## fluorine in-diffusion at Mo(100), the most weakly bound atom of an adsorbed layer of 10.1 F atoms/nm² (8 per cell), with the others left on the surface, from its most stable site on the surface to that up to 2.15 Å deep
rev-vdW-DF2 results
remark: not checked against measurements; a lower route may have been missed; the saddle leads to a state with another adatom moved
ZPE-uncorrected overall barrier: 4.36 eV
ZPE(TS) − ZPE(IS): 0 eV
prefactor of the rate constant at 300 °C: 3e+12 s⁻¹

## In-Zn-O in the amorphous phase (In:Zn at. ratio 1:3), Zn atom (neighbours O at 1.88, 1.89 and 1.90 Å; nearest metal Zn at 2.74 Å; 2.22 Å from the defect) at an O vacancy (charge +2; the missing O was bonded to 1 In and 3 Zn; nearest metals Zn at 2.2 Å, Zn at 2.2 Å, In at 2.6 Å, Zn at 2.6 Å and Zn at 3.5 Å)
HSE06 on r²SCAN geometries results
remark: such values missed their lab check; a learned potential made the glass
⁶⁷Zn NQCC (C_Q): 54.9 MHz
quadrupolar asymmetry parameter η_Q: 0.12

## adsorbate-free α-Al2O3(0001), ligand transfer O* + Hacnac → O-H* + acnac* (acnac = 4-iminopent-2-en-2-olate), which hands acnac to a top Al atom (originally bonded to 3 O), 1.37 nm² cell
ωB97M-V//r²SCAN+rVV10 results
remark: not checked against measurements
energy of adsorption before the reaction step (negative if bound): -2.55 eV
reaction energy from the separated reactants to the product: -2.94 eV
reaction energy for the most stable surface form found, from separated reactants to product: -3.14 eV

## amorphous In-Ga oxide (In:Ga = 2:1), In atom (bonded to 5 O; to 6 O without the defect; 2.23 Å from the defect) at an O vacancy (charge +2; the missing O was bonded to 2 In and 2 Ga; nearest metals In at 2.1 Å, Ga at 2.2 Å, In at 2.2 Å, Ga at 2.5 Å and Ga at 3.7 Å)
r²SCAN results
remark: such values missed their lab check, which had only other elements; a learned potential made the glass; the sign means little, as η is near 1
C_Q(¹¹⁵In): 260 MHz
quadrupolar asymmetry parameter η_Q: 0.96

## m-HfO2, barium–nitrogen defect pair (Ba(Hf)–N(O)), charge +2, spin 1/2, on the O site with 3 Hf at a mean 2.08 Å, about C1 symmetry
PBEsol on HSE06 geometries results
total spin population on the Ba atoms: 0.00 electrons
total spin population on the Hf atoms: 0.04 electrons
total spin population on the N atoms: 0.55 electrons
total spin population on the O atoms: 0.40 electrons

## Si, carbon–indium defect pair (C(Si)–In(Si)), charge 0, spin 1/2, about Cs symmetry, nucleus: Si with 4 Si at 2.34 to 2.36 Å, 2.34 Å from the atom with the most spin, mean of 2 alike
PBEsol on HSE06 geometries results
remark: the cell is far too small for this state
net unpaired spin inside the atomic Voronoi polyhedron: 0.021 electrons

## Li diffusion in the Rh bulk
r²SCAN results
remark: this method missed its lab check
migration barrier of the Li_Rh–V_Rh complex: 1.68 eV
migration barrier of the Li interstitial or interstitialcy: 1.66 eV

## SiO2(101) (α-cristobalite, 4.9 single silanols/nm²), reaction O-AlEt2* + H2O2 → O-AlEt(OOH)* + C2H6 (co-reactant's ligand exchange; following O-H* + AlEt3 → O-AlEt2* + C2H6; the grafted Al is bonded to one O and one OH of the surface), 1.63 nm² cell
HSE06-D3(BJ)//r²SCAN+rVV10 with a CCSD(T) cluster correction results
remark: not checked against measurements
E_rxn (non-interacting reactants to non-interacting products): -1.44 eV
energy of the adsorbed products relative to the separated reactants, prior to desorption: -1.29 eV

## substitutional In on an Hf site near the amorphous HfO2/amorphous In2O3 interface, 5.4 Å into the amorphous HfO2 from interface 1, at a site bonded to 7 O
HSE06 results
remark: one site in one model
net spin moment of the cell at charge -1: 0.00 μ_B
In–O bond length, the shortest bond of the In atom, in charge state -1: 2.178 Å
IAO-based partial atomic charge on In at total charge -1: 1.18 e

## bare GaN(10-10), Cl atom (bonded to Zr, and to Ga of the surface; one of 4 alike) of intact adsorbed ZrCl4, coverage 1.01 per nm²
r²SCAN ΔSCF on r²SCAN+rVV10 geometries results
remark: not checked against measurements
ΔBE(Cl 2p3/2) vs. Cl bonded to Zr in ZrCl4(g): -1.88 eV
initial-state contribution to the Cl 2p3/2 core-level shift relative to Cl bonded to Zr in gas-phase ZrCl4: -0.34 eV
final-state relaxation contribution to the Cl 2p3/2 chemical shift from chlorine bonded to zirconium in the free ZrCl4 molecule: -1.54 eV

## Ag on Zr's site in amorphous Zr41Si11N48, mean over sites
r²SCAN results
remark: a learned potential made the glass
atoms-in-molecules (AIM) charge on Ag: 0.10 e
atomic volume of Ag from Bader analysis: 19.7 Å³
on-site magnetic moment of Ag: 0 μ_B
nearest-neighbour distance from Ag: 2.24 Å

## β-Ga2O3, bromine substitutional on oxygen (Br(O)), threefold (two octahedral Ga neighbors) O site, charge +1, no free-carrier scattering, averaged over directions
PBEsol (partly with r²SCAN force constants) + T-matrix and Boltzmann transport results
remark: the same calculation in r2SCAN missed its lab check on dopants that give free carriers; the defect's scattering is probably a little low
phononic thermal conductivity at 300 K with 1 × 10¹⁷ defects per cubic centimeter: 17.0 W/(m·K)
lattice thermal conductivity at 300 K for a defect concentration of 1 × 10¹⁸ cm⁻³: 16.9 W/(m·K)
κ_L at 300 K with 1 × 10¹⁹ defects/cm³: 16.5 W/(m·K)
lattice thermal conductivity κ_L (300 K, 1e20 defects/cm³): 13.8 W/(m·K)
κ_ph (T = 300 K, n_def = 1 × 10²¹ cm⁻³): 7.85 W/(m·K)

## diamond (C), sulfur–hydrogen defect pair (S(C)–H(i)), net spin 0 μB at charge +1 and 1 μB at charge 0
HISS results
remark: from an extrapolated curve; such barriers missed their lab check, and real ones can be far lower
classical activation energy for electron capture at charge +1, from the CC diagram: 0.92 eV

## amorphous mixed oxide of indium, gallium and zinc in the atomic proportions 1:2:1, In atom (neighbours O at 2.13, 2.14, 2.14, 2.15, 2.21 and 2.45 Å; nearest metal Zn at 3.02 Å; 3.59 Å from the defect) at an O vacancy (charge +1; the missing O was bonded to 3 Ga; nearest metals Ga at 1.8 Å, Ga at 1.9 Å, Ga at 2.2 Å, Zn at 2.8 Å and Ga at 3.5 Å)
HSE06 on r²SCAN geometries results
remark: not checked against measurements; a learned potential made the glass; this method's Ga and In couplings were 30 to 70% too small in two measured radicals; the isotropic part lacks core polarization; this form is never the stable one in HSE06
A_iso(¹¹⁵In): 54.1 MHz
principal hyperfine parameter A_ii of ¹¹⁵In (smallest in magnitude): 51.3 MHz
principal hyperfine parameter A_ii of ¹¹⁵In (second largest in magnitude): 51.8 MHz
¹¹⁵In hyperfine coupling tensor principal component (largest in magnitude): 59.2 MHz

## In-Ga-O in the amorphous phase (In:Ga at. ratio 3:1), In atom (bonded to 5 O; to 6 O without the defect; 3.77 Å from the defect) at an O vacancy holding one H (charge +1; as H on metal; the missing O was bonded to 4 In; nearest metals In at 1.9 Å, In at 2.3 Å, In at 2.6 Å, In at 2.8 Å and In at 3.3 Å)
r²SCAN results
remark: such values missed their lab check, which had only other elements; a learned potential made the glass
C_Q(¹¹⁵In): -182 MHz
quadrupolar asymmetry parameter η_Q: 0.49

## amorphous mixed oxide of indium, gallium and zinc in the atomic proportions 1:4:1, O atom (bonded to 1 In and 2 Ga; 3.34 Å from the defect) at interstitial H (charge -1; as a hydroxyl; nearest metals Ga at 2.5 Å, In at 2.7 Å, In at 2.8 Å, In at 3.2 Å and Ga at 3.2 Å)
r²SCAN results
remark: such values missed their lab check; a learned potential made the glass; metals trap two of the electrons, and in HSE06 such forms are almost never as stable as charge +1; the sign means little, as η is near 1
C_Q(¹⁷O): 4.95 MHz
quadrupolar asymmetry parameter η_Q: 0.90